SnGeBi4Se8 (C2/m, monoclinic)
functional: DFT (LDA)
remark: doubtful: the gap is so narrow that the bands may be inverted
electron effective mass: 0.12 m₀

La5ScO9 (P3m1)
functional: DFT-PBE
electron effective mass: 1.85 m₀

Nb2Cu2O7 (C2, monoclinic)
functional: DFT-PBE
electron effective mass: 2.14 m₀

ordered Sn0.5Si0.5O2 (C2221, orthorhombic)
functional: DFT-r2SCAN
electron effective mass: 0.54 m₀